DFT results

At the r2SCAN level, tetragonal BiTl₈ (I4/mmm) shows a real relative permittivity (n² − k²) at 633 nm of -18 and an imaginary relative permittivity (2nk) at 633 nm of 21. According to r2SCAN, monoclinic PdAg₃F₆ (P2₁/c) has a first-neighbor distance r(Pd–F) of 1.98 Å and a first-neighbor distance r(Ag–F) of 2.32 Å. According to r2SCAN, tetragonal MgY₄La₅ (P4/mmm) has a La 5d orbital occupancy per atom of 2.5, an EF-referenced center of mass of the occupied La 5d partial DOS of -0.98 eV, a La 4f orbital occupancy per atom of 0.1, an EF-referenced center of mass of the occupied La 4f partial DOS of -0.57 eV, an Y 4d orbital occupancy per atom of 1.9 and an EF-referenced center of mass of the occupied Y 4d partial DOS of -0.82 eV. At the r2SCAN level, monoclinic SnMgSiO₅ (C2/c) shows a volume per atom of 11.4 Å^3/atom.